Simulation summary

| compound | system | method | remark | lg(r<sub>net</sub> / s⁻¹) per site, competing pathways excluded, T = 150 °C | lg(r<sub>net</sub> / s⁻¹) per site, competing pathways excluded, T = 250 °C | lg(r<sub>net</sub> / s⁻¹) per site, competing pathways excluded, T = 350 °C |
|---|---|---|---|---|---|---|
| clean Cu(111) | reaction RuO4 → RuO4* (between the inhibitors) at a full inhibitor layer of butylamine (bound by BuNH2 → C4H10N* + ½ H2; 6.1 per nm²), 1.48 nm² surface unit cell, gas-phase pressure of 10 Pa | transition-state theory on optB88-vdW//r2SCAN+rVV10 | not checked against measurements; from a constrained structure, not a true saddle; the adsorbed precursor is ionized, so this holds only at about one per cell; the top may be a constrained point on the way into the layer; with estimated vibrations | -11.1 | -8.9 | -7.3 |
| amorphous HfO<sub>2</sub> surface bearing 6.7 OH groups per nm² | reaction O-H* + HfCp(NMe2)3 → O-Hf(C5H5)(NMe2)2* + HNMe2 (HfCp(NMe2)3 = (cyclopentadienyl)tris(dimethylamido)hafnium) at a full inhibitor layer of trichloro(propyl)silane (bound by Si(nPr)Cl3 + H* → SiC3H7Cl2* + HCl; 2.5 per nm²), 1.19 nm² surface unit cell, gas-phase pressure of 10 Pa | transition-state theory on ωB97M-V//r2SCAN+rVV10 | not checked against measurements; a higher saddle may lie on the way; a spectator ligand has slipped on or left its metal; an unconfirmed saddle; one patch of a glass that a learned potential made; with estimated vibrations | -29.0 | -24.9 | -22.0 |